Computed values

Sb2SSeTe in Pm by rev-vdW-DF2 => enthalpy of formation -0.26 eV atom⁻¹
ordered RuGe<sub>0.5</sub>Si<sub>0.5</sub> in Fm-3m, (110) surface plane, 8.4 Å thick layer by WC (remark: doubtful) => DOS near E<sub>F</sub> (about ±0.2 eV) 0.489 states/eV per atom
SrCaPI in R3m, neutral Sr vacancy (V<sub>Sr</sub>), simulation box of 28 atoms by DFT (PBEsol) => total spin moment per cell 2 μ_B, highest spin moment of any atom 0.316 μ_B
Ta<sub>5</sub>Mo<sub>4</sub>Pt in P4/mmm by HISS => theoretical E<sub>gap</sub> 0.00 eV
Cu<sub>2</sub>GeSTe<sub>2</sub> in Cm, neutral Cu-on-Ge antisite defect (Cu<sub>Ge</sub>), 30-atom host supercell, chemical potentials taken from the elemental phases by DFT (PBEsol) => formation energy E<sub>f</sub> 0.31 eV
Sr2Ni2As2N in C2/m, Sn substituting for As, 1 in 8 by DFT (r2SCAN) => energy of substitution 0.93 eV
Pb5SSe3Te in Cm by DFT (r2SCAN) (remark: doubtful) => directionally averaged hole effective mass (harmonic mean) 0.142 m_e
HfZr2S4Se2 in P-3m1, neutral Se vacancy, 63-atom cell, from the pure elements by DFT (LDA) (remark: doubtful: it includes the strain energy of another functional's geometry) => formation energy E<sub>f</sub> 2.66 eV
Cd<sub>5</sub>InHg<sub>2</sub>Zn<sub>4</sub>S<sub>12</sub> in P3m1, pair in the middle configuration by r2SCAN+D3(BJ) => theoretical largest energy gap near the Fermi level 0.713 eV, theoretical energy gap between occupied and unoccupied states 0.000 eV
stannite Cu<sub>2</sub>ZnGeTe<sub>4</sub> by r2SCAN+D3(BJ) => theoretical energy gap between occupied and unoccupied states 0.000 eV
IrAg2Zn5 in C2/m, Pt substituting for Ir, 1 in 4 by hybrid DFT (HSE06) => DOS near E<sub>F</sub> (about ±0.4 eV) 0.244 states/eV per atom
Ag<sub>4</sub>Cu in Pmmm, (110) surface plane, 4.5 Å thick layer by DFT (r2SCAN) => surface formation energy 0.98 J/m²
12H-cadmium diiodide in P-3m1, 2D slab, thickness 1 layer by DFT (LDA) => cleaving energy 0.20 J/m²
Mg<sub>3</sub>Ge<sub>2</sub> in P4<sub>3</sub>2<sub>1</sub>2, (100) surface plane, 8.0 Å thick layer by r2SCAN+SOC (remark: doubtful: it includes the strain energy of another functional's geometry) => surface formation energy 0.63 J/m²
VNbO<sub>4</sub> in C2/m, (001) surface plane, 12.5 Å thick layer by hybrid DFT (HSE06) => net spin moment 0.33 μ_B/atom
FeRuZn<sub>6</sub> in Cmcm by hybrid DFT (HSE06) (remark: not the ground state) => net spin moment 0.26 μ_B/atom
Ta2NbGa2 in P4/mbm by SevenNet-l3i5 (machine-learned potential) => modulus of rigidity (Hill average) 69.72 GPa, Young's modulus (Voigt–Reuss–Hill average) 185.7 GPa, C11 265.8 GPa, C12 137.1 GPa, C13 152.1 GPa, C33 238.7 GPa
Sr<sub>2</sub>Pt<sub>3</sub>Zn<sub>6</sub>, (10-10) slab, thickness: approx. 13 Å, indexing: ordered cell, substitution: Ag for outermost Pt by DFT (PBEsol) => vacuum work function 3.43 eV
NaAuSe<sub>2</sub> in P2<sub>1</sub>/c, (010) surface plane, 16.7 Å thick layer by DFT (PBEsol) => IP 4.63 eV
Mg<sub>2</sub>InCuAl<sub>3</sub>Ge<sub>2</sub> in Amm2 by HSE12s => DOS near E<sub>F</sub> (about ±0.4 eV) 0.283 states/eV per atom, ΔH<sub>mix</sub> relative to Mg<sub>3</sub>CuAl<sub>3</sub>Ge<sub>2</sub> (P-62m) and In<sub>3</sub>CuAl<sub>3</sub>Ge<sub>2</sub> (P-62m) 16.62 meV per atom
Ca2NbNi3As4 in C222 by PBEsol+DMFT => largest long-lived d-shell local moment in the paramagnetic state 0.257 μ_B, maximum instantaneous local moment of a d shell 1.780 μ_B
ZrCoZn in P2<sub>1</sub>/m by DFT (PBEsol) => mean atomic volume 14.9 Å³/atom
TcP<sub>3</sub> in Pnma, (010) surface plane, 7.7 Å thick layer by rVV10 (remark: doubtful: it includes the strain energy of another functional's geometry) => surface formation energy 1.63 J/m²
ordered CaAg<sub>2</sub>Sn<sub>1.5</sub>Ge<sub>0.5</sub> in Amm2 by PET-OMat-S (machine-learned potential) => modulus of rigidity (Hill average) 15.98 GPa, Young's modulus (Voigt–Reuss–Hill average) 43.47 GPa, highest Γ-point phonon frequency of the simulation cell 212.0 1/cm, ΔH<sub>mix</sub> relative to CaAg<sub>2</sub>Ge<sub>2</sub> (I4/mmm) and CaAg<sub>2</sub>Sn<sub>2</sub> (I4/mmm) 6.414 meV per atom, Poisson's ratio (Hill) 0.360, isotropic aggregate V<sub>P</sub> 3.368 km/s
Sc<sub>2</sub>Mn<sub>2</sub>Ga<sub>2</sub>C in C2/m, (010) surface plane, 6.6 Å thick layer by hybrid DFT (HSE06) (remark: doubtful: it includes the strain energy of another functional's geometry) => surface formation energy 0.37 J/m²
Au<sub>8</sub>In in C2/m, neutral Au vacancy (V<sub>Au</sub>) (site 2 of 3), 27-atom cell, In-rich growth conditions by DFT (r2SCAN) => formation energy E<sub>f</sub> 0.25 eV
CaCu2Zn2 in I4/mmm by BLYP (remark: doubtful: it includes the strain energy of another functional's geometry) => enthalpy of formation -0.26 eV atom⁻¹
ZrIrGa<sub>2</sub> in Cmcm, neutral Ga-on-Ir antisite defect (Ga<sub>Ir</sub>), simulation box of 32 atoms by DFT (r2SCAN) => average nearest-neighbor outward relaxation at the defect site 0.069 Å, maximum change in position of a host atom 0.129 Å
Au3Ag in P63/mmc, (0001) surface, 7.2 Å film by DFT (r2SCAN) => surface formation energy 0.84 J/m²
SrIr<sub>2</sub>Si<sub>2</sub> in I4/mmm by DFT (PBEsol) => lowest optical-branch frequency at the BZ center (negative for an imaginary mode) 131.9 1/cm
rock-salt chromium(III) nitride in Fm-3m, (001) surface plane, 6.1 Å thick layer by rMS-RPBEl (remark: not the ground state; doubtful) => vacuum work function 3.63 eV
CuZn<sub>2</sub>P<sub>2</sub>O<sub>8</sub> in P-1 by SevenNet-0 (machine-learned potential) => enthalpy of formation -1.81 eV atom⁻¹